{"compound": "Sn3Ge2SiN8", "space_group": "Pm", "system": "V substituting for Sn (site 1 of 3), 16.7% V", "method": "PBEsol", "computed largest energy gap near the Fermi level [eV]": 1.213, "computed electronic gap between occupied and empty levels [eV]": 0.000}
{"compound": "Bi3AsAl4O12", "space_group": "R3m, no. 160", "method": "MACE-MPA-0 (machine-learned potential)", "shear modulus (VRH average) [GPa]": 36.18, "modulus of elasticity (Hill average) [GPa]": 97.92, "C11 [GPa]": 261.4, "C12 [GPa]": 95.23, "C13 [GPa]": 23.33, "C33 [GPa]": 214.9}